Simulation summary

HfTi2N3 [P-3m1], (10-10) surface, 10.6 Å film; DFT-PBEsol; mean distance to the nearest neighbour 2.043 Å; distance between the film's outermost nuclei 9.381 Å; shortest distance between two atoms 1.949 Å
HfZr3O8 [P-4m2]; DFT-PBE; lattice constant a 3.611 Å; lattice constant c 10.54 Å
Zr3CN [R3c], S substituting for N, 1 in 6; DFT-PBEsol; lattice constant a 5.708 Å; lattice constant c 15.94 Å; mean distance from the doped site to its 6 nearest neighbours 2.460 Å; change in volume per atom 2.719 %
ε-TiO, (10-10) surface, 7.1 Å thick layer; DFT (LDA); surface energy 2.4 J/m2
wurtzite BN, (11-20) surface, 10.2 Å thick layer; HSEsol; ionization energy 7.6 eV
W, (111) surface, 14.6 Å thick layer; LDA (VWN); density of states within about 0.2 eV of the Fermi level 0.447 states/eV per atom
ordered HfGe0.5Si0.5Te [P-4m2], Ta_Hf, site fraction 1/8; DFT-PBE (remark: doubtful: it includes the strain energy of another functional's geometry); substitution energy 1.1 eV
Si2CGe [P3m1], S_C, site fraction 1/9; PBE+D3(BJ); density of states within about 0.4 eV of the Fermi level 0.181 states/eV per atom
BiSb3Te6 [Cm]; DFT-r2SCAN; density of states within about 0.4 eV of the Fermi level 0.116 states/eV per atom
Ti6CN5 [C2/m]; PET-OMat-S (machine-learned potential); lowest optical phonon at the zone centre (negative if imaginary) 182.8 cm⁻¹
Co [Fm-3m], (001) surface, 5.2 Å film; revPBE; density of states within about 0.2 eV of the Fermi level 1.409 states/eV per atom; spin polarisation near the Fermi level -78.69 %; largest spin moment on one atom 1.895 μB
Zn6Eu3As4P2 [C2/m]; DFT-PBEsol; net magnetic moment 1.4 μB/atom
anti-CdI2-type Ag2O, Hg_Ag, site fraction 1/18; r²SCAN+D3(BJ); density of states within about 0.4 eV of the Fermi level 0.497 states/eV per atom
WTe2, Se_Te in a sheet, site fraction 1/24; HSEsol; ionization energy 5.1 eV
InZnScO4 [R3m], neutral O_i, 28-atom simulation cell, +3% equibiaxial strain parallel to (0001); r²SCAN0; computed widest gap near the Fermi level 4.279 eV; computed gap between filled and empty levels 4.279 eV
AlInO3 [R3m]; DFT-PBEsol; formation energy -2.4 eV/atom
YCBr [C2/m]; DFT-PBE (remark: doubtful: it includes the strain energy of another functional's geometry); formation energy -1.2 eV/atom
ZrTiSi4 [Amm2]; DFT (LDA); lattice constant a 3.591 Å; lattice constant b 3.572 Å; lattice constant c 13.95 Å; density 4.666 g/cm³; mean distance to the nearest neighbour 2.514 Å; shortest distance between two atoms 2.387 Å
ScMgB4 [Pmmm], Li_Mg, site fraction 1/4; DFT-PBEsol; density of states within about 0.4 eV of the Fermi level 0.192 states/eV per atom
L10-ordered GaMn, (110) surface, 7.7 Å thick layer; AM05; work function 4.3 eV
Mo5Ge3 [I4/mcm]; DFT-r2SCAN; density of states within about 0.4 eV of the Fermi level 0.610 states/eV per atom
FeNaO2 [C2/m], neutral v_Na, 32 atoms/cell; SCAN; net spin moment of the cell 3 μB; largest spin moment on one atom 4.086 μB
rock-salt NaCl [Fm-3m], (001) surface, 5.6 Å film; DFT (LDA); computed band gap 4.9 eV; vs lab value: bulk NaCl (NaCl structure, Fm-3m): band gap = 8.5 eV (approximate value)
Mg3SSeTe [P3m1]; DFT-PBEsol; formation energy -1.1 eV/atom
Mg2Zn2STe3 [Pmm2]; PET-MAD-S 1.6 (machine-learned potential); volume 28 Å³/atom
TiTaPN [I-4m2]; r²SCAN+rVV10; density of states within about 0.4 eV of the Fermi level 0.606 states/eV per atom
Ni2Pd3Co [C2/m]; PET-OMat-S (machine-learned potential); volume 13 Å³/atom
Sn6CuAu5 [P-3m1], (10-10) surface, 3.7 Å thick layer; vdW-DF-C09 (remark: doubtful: it includes the strain energy of another functional's geometry); surface energy 0.9 J/m2
MoTiN2 [P3m1], P_N (site 4 of 4), doped with 25% phosphorus; DFT-PBE; lattice constant a 2.956 Å; lattice constant c 11.66 Å; mean distance from the doped site to its 6 nearest neighbours 2.460 Å; change in volume per atom 10.84 %
rutile MnF2 [P4_2/mnm], (001) surface, 8.3 Å thick layer; PBEsol+U (remark: not the ground state); ionization energy 5.3 eV
BaFe2Al9 [P6/mmm], neutral Al vacancy (10-fold site), 24-atom cell; DFT-PBEsol; mean outward shift of the defect site's first shell of neighbours 0.004 Å; largest shift of a host atom 0.079 Å
Ta2O5 [Cmmm], (010) surface, 6.6 Å thick layer; optB88-vdW; ionization energy 5.9 eV